Computed values

diffusion of fluorine along the Σ5 (210)[001] symmetrical tilt grain boundary in body-centered cubic tungsten / DFT (PBEsol) (remark: the same calculation in r2SCAN missed its lab check) / substitutional F energy relative to the most stable F site there: 0.00 eV / excess energy of F on an interstitial site over the most favorable F configuration there: 0.20 eV